Computed values

| crystal | space group | system | method | remark | result |
|---|---|---|---|---|---|
| triclinic Sr₂La₂MgTi₃O₁₂ | P1, triclinic | - | HSE06 | - | calculated VBM–CBM gap 3.8 eV |
| HfMo2 | P63/mmc | (11-22) surface | r2SCAN | - | specific surface energy 2.9 J m-2 |
| orthorhombic La₂Rh₄In₃(0 4 1) surface | Cmce, orthorhombic | - | r2SCAN | - | specific surface energy 1.2 J m-2 |
| orthorhombic CaRhSn₂ | Cmcm, orthorhombic | - | r2SCAN | - | bulk modulus B0 75 GPa |
| Fe4CoAl5 | P4/mmm | no spin | r2SCAN | - | heat of formation -0.2 eV/atom |
| B2 PdCu(1 1 0) surface | Pm-3m, cubic | - | r2SCAN | - | specific surface energy 1.6 J m-2 |
| Ga2SiS | I-42d | - | HSE06 | - | calculated minimum direct band gap 2.30 eV |
| orthorhombic TiMoB | Cmcm, orthorhombic | - | r2SCAN+rVV10 | - | heat of formation -0.6 eV/atom |
| cubic CaAg | Pm-3m, cubic | - | r2SCAN | - | magnetic moment per atom 0.0 μB per atom |
| hexagonal GaZr₄N₃ | P6₃/mmc, hexagonal | neutral nitrogen vacancy, N-rich limit | r2SCAN | - | E_f 3.8 eV |
| orthorhombic ordered Hf₀.₅Zr₀.₅Rh | Cmcm, orthorhombic | - | r2SCAN | - | density 11.08 g/cc; E_hull (compound itself excluded from the hull) -7 meV per atom; atomization energy per atom 6.66 eV/atom; total DOS at the Fermi energy 0.37 per eV per atom |
| rhombohedral Al₃₁WO₄₈ | R3, rhombohedral | - | r2SCAN | - | bulk modulus B0 254 GPa |
| orthorhombic Mg₅In₂ | Ibam, orthorhombic | - | r2SCAN | - | heat of formation -0.1 eV/atom |
| tetragonal Y₄P₃S(0 0 1) surface | I4/mmm, tetragonal | - | r2SCAN | on the YP side of (001), N next to Y, H to P and Y | r2SCAN NH₃* dissociation barrier 1.32 eV; dissociative adsorption barrier of gas-phase NH₃ (r2SCAN) 0.42 eV; r2SCAN energy of NH₃ fragments coadsorbed on neighboring sites 0.40 eV; r2SCAN transition-state energy for NH₃ dissociation 0.424 eV |
| Ca3Ni2O7 | Cmc21 | - | r2SCAN | - | density 4.48 g/cc; E_hull (compound itself excluded from the hull) 61 meV per atom; atomization energy per atom 5.03 eV/atom |
| orthorhombic Lu₂TiO₅ | Pnma, orthorhombic | - | r2SCAN | - | magnetic moment per atom 0.0 μB per atom |